When molybdenum at the (001) twist boundary (Σ5) of fcc rhodium (1.38 at/nm² of solute) is calculated with RPBE (remark: the same calculation in r2SCAN missed its lab check), the lowest segregation energy E_seg,min with respect to the most stable solute site in bulk Rh (negative if bound) is -0.15 eV.